DFT results

triclinic Ag1 Li1 Se3 Si1 Te1 Zn1 (No. 1)
functional: HISS+SOC
theoretical band-gap energy: 2.15 eV

rhombohedral La6 Mo1 O12 (No. 148), under 4 GPa
functional: GGA-PBEsol
static ε_r: 25.0

tetragonal Hf2 N2 O1 (No. 139)
functional: r2SCAN meta-GGA
Hill-averaged shear modulus G_H: 46.05 GPa
isotropic Young's modulus in the Voigt–Reuss–Hill (VRH) scheme: 126.9 GPa
elastic stiffness constant C11: 215.2 GPa
elastic stiffness constant C12: 151.4 GPa
elastic stiffness constant C13: 137.2 GPa

tetragonal Ca1 Ga1 N1 (No. 131)
functional: HISS
DOS near E_F (about ±0.2 eV): 0.298 states/eV per atom

Ta4WCr (P4/mmm)
functional: PET-OMat-S (machine-learned potential)
Hill-averaged shear modulus G_H: 49.05 GPa
isotropic Young's modulus in the Voigt–Reuss–Hill (VRH) scheme: 136.4 GPa
elastic stiffness constant C11: 310.7 GPa
elastic stiffness constant C12: 158.8 GPa
elastic stiffness constant C13: 161.0 GPa
elastic stiffness constant C33: 291.9 GPa

monoclinic N2 Zn3 (No. 12)
functional: HSE06 hybrid DFT
wavenumber of the lowest-lying optical phonon at the Brillouin zone centre (negative if imaginary): 16.28 1/cm

orthorhombic Ca1 O3 Sn1 (No. 62)
functional: GGA-PBEsol
wavenumber of the lowest-lying optical phonon at the Brillouin zone centre (negative if imaginary): 93.29 1/cm
mean clamped-ion dielectric constant: 4.393
static refractive index n(0) averaged over directions: 2.096

monoclinic Se2 Sn1 Sr1 (No. 8)
functional: r2SCAN meta-GGA
E_f: -1.40 eV per atom